Simulation summary

With PBE, we obtain for Os2CdZn4Ga (R-3m) (under 4 GPa) a density of states within about 0.2 eV of the Fermi energy of 0.382 states/eV per atom. Calculations on CoAg2Cu (R3m) with PBEsol yield a density of states within about 0.2 eV of the Fermi energy of 0.791 states/eV per atom, an average electron speed at the Fermi level of 3.933 10⁵ m/s, a spin polarization around the Fermi energy of -62.56 % and a maximum spin magnetic moment on a single atom of 1.845 μB.